DFT results

BEEF-vdW run on tetragonal AgZnRh₄Sc₂B [I4mm] finished: density of states within about 0.4 eV of the Fermi level = 0.263 states/eV per atom, energy of mixing from Sc2Rh4Zn2B and Sc2Rh4Ag2B in the I4/mmm structure = -7.632 meV/atom
r2SCAN+rVV10 run on trigonal CoFe₄ [P3̄m1] finished: density of states within about 0.4 eV of the Fermi level = 1.421 states/eV per atom
SG4 run on tetragonal Ni₂La₃N₃P₂ [I4/mmm] finished: density of states within about 0.4 eV of the Fermi level = 0.315 states/eV per atom
DFT (LDA) run on orthorhombic AlPtSc [Pnma], neutral interstitial Al, periodic cell with 24 atoms finished: density of states within about 0.4 eV of the Fermi level = 0.540 states/eV per atom
rVV10 run on Zr2Se3Te [C2/m], neutral Te vacancy, 36-atom cell finished: density of states within about 0.4 eV of the Fermi level = 0.380 states/eV per atom
DFT (PBEsol) run on W3MoGeSi7 [Imm2], Nb substituting for W (next to 1 Ge and 9 Si), 1 in 9 finished: density of states within about 0.4 eV of the Fermi level = 0.188 states/eV per atom
AM05 run on cubic ZnCoY₂ [Fm3̄m], Ni at the Co position, 1/8 substitution finished: density of states within about 0.4 eV of the Fermi level = 0.759 states/eV per atom
hybrid DFT (HSE06) run on 6H-BaFeO3 [P63/mmc], Br substituting for Fe (site 2 of 2), 1 in 6 (remark: doubtful: the cell isn't fully relaxed) finished: density of states within about 0.4 eV of the Fermi level = 0.054 states/eV per atom, spin polarisation near the Fermi level = 100 %, net spin moment of the cell = 21 μB, largest spin moment on one atom = 4.034 μB
DFT (r2SCAN) run on Mg6Y3ScCo4 [Cm] finished: density of states within about 0.4 eV of the Fermi level = 0.755 states/eV per atom, energy of mixing from Mg3Y2Co2 and Mg3Sc2Co2 in the Cmmm structure = 9.840 meV/atom
DFT (LDA) run on trigonal SrSi₂ [P3̄m1] finished: density of states within about 0.4 eV of the Fermi level = 0.242 states/eV per atom
DFT (r2SCAN) run on Ba2TiMoO6 [I4/mmm], S substituting for O, 1 in 18 finished: density of states within about 0.4 eV of the Fermi level = 0.361 states/eV per atom
DFT (PBEsol) run on L12 Al₃Ti, Bi at the Ti position, 1/8 substitution finished: density of states within about 0.4 eV of the Fermi level = 0.583 states/eV per atom
hybrid DFT (HSE06) run on cubic MoBaO₃, Ag at the Mo position, 1/8 substitution finished: density of states within about 0.4 eV of the Fermi level = 0.369 states/eV per atom
DFT (LDA) run on tetragonal Ta₂Ge [I4/mcm], Sn at the Ge position, dopant: Sn, 25% finished: density of states within about 0.4 eV of the Fermi level = 0.636 states/eV per atom
BEEF-vdW run on monoclinic SnIn₂Au₆ [C2/m] finished: density of states within about 0.4 eV of the Fermi level = 0.339 states/eV per atom
BEEF-vdW run on IrCo5Ni4 [P3m1] finished: density of states within about 0.4 eV of the Fermi level = 1.215 states/eV per atom, spin polarisation near the Fermi level = -58.44 %, largest spin moment on one atom = 1.819 μB